HSE06 hybrid DFT predicts that BaCaZn2Ge2 (space group P-3m1) has a bulk modulus of 48 GPa.
GGA-PBEsol gives rhombohedral PtNi₂Ge₄ (space group No. 166) a bulk modulus of 141 GPa.
GGA-PBEsol predicts that BaGe2O5 (space group P-1) (remark: doubtful: two programs disagree under PBEsol) has a hole mass (harmonic mean over directions) of 2.500 m_e.
HSE06 hybrid DFT predicts that Co2Al3 (space group P-3m1) (remark: without LO-TO splitting) has a top optical phonon of 385 cm⁻¹.
r²SCAN+rVV10 gives rhombohedral Bi₄SeTe₅ (space group No. 166) (+1.6% uniaxial strain along [1-100], other dimensions held) a mean distance to the nearest neighbour of 3.083 Å, a shortest distance from Se to its first shell of neighbours of 3.108 Å and a longest distance from Se to its first shell of neighbours of 3.123 Å.
r²SCAN+SOC gives monoclinic LaSeS (space group No. 8) a mean electron mass of 0.59 electron masses.
r2SCAN meta-GGA predicts that cubic MnFe₂In (space group No. 225) (remark: not the ground state) has a density of states within about 0.2 eV of the Fermi level of 1.212 states/eV per atom, a mean Fermi velocity of 2.302 10⁵ m/s, a spin polarisation near the Fermi level of -69.33 % and a largest spin moment on one atom of 3.291 μB.
HSE06 hybrid DFT gives rhombohedral Sr₄P₂HBr (space group No. 166) a computed smallest direct gap of 2.397 eV and a hole mass (harmonic mean over directions) of 0.956 m_e.